{"compound": "Mn2Ir4ZnGa", "space_group": "R-3m", "method": "r²SCAN", "r2SCAN saturation magnetization μ_0M_s [T]": 0.00}
{"compound": "orthorhombic Au1 Cl1 Cs1 Li1 S1", "space_group": "Pnma", "method": "r²SCAN", "total magnetic moment per atom [Bohr magnetons per atom]": 0.00}